Simulation summary

[GGA-PBE] B20 manganese monosilicide, +1.6% strain applied along the [111] axis: density of states within about 0.2 eV of the Fermi level = 0.647 states/eV per atom, spin polarisation near the Fermi level = -39.44 %, largest spin moment on one atom = 0.960 μB; vs observed: unstrained MnSi (B20, P213): ordered moment 0.4 μB (for Mn, approximate, helical ordered state)
[GGA-PBEsol] HfNb2MoN4 (No. 10), ε_biax = +1% in the (001) plane: density of states within about 0.2 eV of the Fermi level = 0.288 states/eV per atom, energy relative to the unstrained cell = 4.062 meV/atom, mean in-plane stress, positive in tension = 6.201 GPa